First-principles data

crystal  case  functional  remark  segregation energy at the most stable site, relative to the most stable site in bulk Rh (negative = bound) [eV]
Al-decorated Σ9 (221)[1-10] symmetric tilt grain boundary in fcc Rh  GB solute coverage = 1.15 atoms nm⁻²  RPBE  the same calculation in r2SCAN missed its lab check  -0.08